Calculated properties

Task: estimate the LAK on r2SCAN geometries result for a Ga atom (bonded to 5 O at 1.90 to 2.06 Å) in amorphous indium gallium oxide with an atomic In:Ga ratio of 1:5 (defect-free, quenched sample 7) (remark: such values missed their lab check; a learned potential made the glass).
Answer: ⁷¹Ga quadrupolar coupling constant C_Q 12.9 MHz

Task: estimate the DFT-r2SCAN result for a Ga atom (with a share of the trapped electrons; neighbours O at 1.94, 1.94, 1.95 and 2.22 Å; nearest metal Ga at 2.42 Å; 1.72 Å from the defect) at an O vacancy (charge 0; the missing O was bonded to 3 Ga; nearest metals Ga at 1.2 Å, Ga at 1.7 Å, Ga at 3.0 Å, Zn at 3.1 Å and Ga at 3.5 Å) in amorphous In-Ga-Zn oxide (In:Ga:Zn = 1:4:1) (remark: such values missed their lab check; a learned potential made the glass).
Answer: ⁷¹Ga quadrupolar coupling constant C_Q -18.4 MHz and EFG tensor asymmetry 0.30

Q: What does LAK on r2SCAN geometries give for a Ga atom (neighbours O at 1.89, 1.90, 1.97 and 1.99 Å; H at 1.70 Å; nearest metal Zn at 2.76 Å; 1.7 Å from the defect) at an O vacancy with one H 2.4 Å away (charge -1; as H on metal; the missing O was bonded to 3 Ga; the metals nearest to the vacant site are Ga at 1.5 Å, Ga at 1.7 Å, Ga at 2.1 Å, Ga at 3.1 Å and Zn at 3.4 Å) in amorphous gallium zinc oxide with an atomic Ga:Zn ratio of 5:1 (remark: such values missed their lab check; a learned potential made the glass; metals trap two of the electrons)?
A: The ⁷¹Ga quadrupolar coupling constant C_Q is 17.1 MHz and the EFG tensor asymmetry is 0.58.

Q: What does LAK on r2SCAN geometries give for a Ga atom (bonded to 5 O at 1.86 to 1.97 Å) in amorphous Ga2O3 (defect-free, quenched sample 7) (remark: such values missed their lab check; a learned potential made the glass)?
A: The ⁷¹Ga quadrupolar coupling constant C_Q is 15.6 MHz.

Q: What does r2SCAN with semicore states give for a Ga atom (bonded to 4 O at 1.80 to 1.93 Å) in amorphous gallium zinc oxide with an atomic Ga:Zn ratio of 2:1 (defect-free, quenched sample 7) (remark: such values missed their lab check; a learned potential made the glass)?
A: The ⁷¹Ga quadrupolar coupling constant C_Q is -19.0 MHz.

Task: estimate the LAK on r2SCAN geometries result for a Ga atom (bonded to 4 O; 2.40 Å from the defect) at interstitial H (charge -1; as a hydroxyl; nearest metals Ga at 2.4 Å, In at 2.5 Å, In at 2.6 Å, Ga at 2.6 Å and Ga at 2.8 Å) in amorphous indium gallium oxide with an atomic In:Ga ratio of 1:1 (remark: such values missed their lab check; a learned potential made the glass; it may ionize in a larger cell; metals trap two of the electrons, and in HSE06 such forms are almost never as stable as charge +1; includes a lasting rearrangement of the glass).
Answer: ⁷¹Ga quadrupolar coupling constant C_Q -9.0 MHz

Task: estimate the DFT-r2SCAN result for a Ga atom (bonded to 4 O; 3.78 Å from the defect) at interstitial H (charge +1; as a hydroxyl; nearest metals Ga at 2.2 Å, Ga at 2.4 Å, Ga at 2.5 Å, In at 2.9 Å and Ga at 3.3 Å) in amorphous indium gallium oxide with an atomic In:Ga ratio of 1:2 (remark: such values missed their lab check; a learned potential made the glass).
Answer: ⁷¹Ga quadrupolar coupling constant C_Q -16.2 MHz and EFG tensor asymmetry 0.43

Task: estimate the HSE06 on r2SCAN geometries result for a Ga atom (bonded to 4 O; 3.05 Å from the defect) at an O vacancy (charge +2; the missing O was bonded to 2 Ga and 1 Zn; nearest metals Ga at 3.0 Å, Zn at 3.0 Å, Ga at 3.0 Å, Ga at 3.0 Å and Ga at 3.7 Å) in amorphous gallium zinc oxide with an atomic Ga:Zn ratio of 1:1 (remark: such values missed their lab check; a learned potential made the glass; includes a lasting rearrangement of the glass; the sign means little, as η is near 1).
Answer: ⁷¹Ga quadrupolar coupling constant C_Q 25.7 MHz